Calculated properties

At the G0W0@r2SCAN (with r2SCAN's spin-orbit coupling added) level, TeSe in P1 shows a calculated minimum direct band gap (G0W0+SOC) of 0.87 eV and a calculated minimum direct gap minus fundamental gap from G0W0 with spin-orbit coupling of 0.04 eV.
According to G0W0@r2SCAN (with r2SCAN's spin-orbit coupling added), ZnAlSbTe in R3m has a calculated minimum direct band gap (G0W0+SOC) of 2.07 eV and a calculated minimum direct gap minus fundamental gap from G0W0 with spin-orbit coupling of 0.00 eV.
According to G0W0@r2SCAN (with r2SCAN's spin-orbit coupling added), calcite-type InBO3 in R-3c has a calculated minimum direct band gap (G0W0+SOC) of 6.14 eV and a calculated minimum direct gap minus fundamental gap from G0W0 with spin-orbit coupling of 0.48 eV.
At the G0W0@r2SCAN (with r2SCAN's spin-orbit coupling added) level, K4Hf5O12 in P-3m1 shows a calculated minimum direct band gap (G0W0+SOC) of 5.39 eV and a calculated minimum direct gap minus fundamental gap from G0W0 with spin-orbit coupling of 0.00 eV.
According to G0W0@r2SCAN (with r2SCAN's spin-orbit coupling added), K3BiO4 in P-1 has a calculated minimum direct band gap (G0W0+SOC) of 3.79 eV and a calculated minimum direct gap minus fundamental gap from G0W0 with spin-orbit coupling of 0.03 eV.
According to G0W0@r2SCAN (with r2SCAN's spin-orbit coupling added), ZnIn2SiN4 in I-42m has a calculated minimum direct band gap (G0W0+SOC) of 2.40 eV and a calculated minimum direct gap minus fundamental gap from G0W0 with spin-orbit coupling of 0.18 eV.
At the G0W0@r2SCAN level, CO2 in R-3c shows a calculated minimum direct band gap (G0W0+SOC) of 11.32 eV and a calculated minimum direct gap minus fundamental gap from G0W0 with spin-orbit coupling of 0.11 eV.
At the G0W0@r2SCAN (with r2SCAN's spin-orbit coupling added) level, ZrW2O8 in P-3m1 shows a calculated minimum direct band gap (G0W0+SOC) of 5.64 eV and a calculated minimum direct gap minus fundamental gap from G0W0 with spin-orbit coupling of 0.00 eV.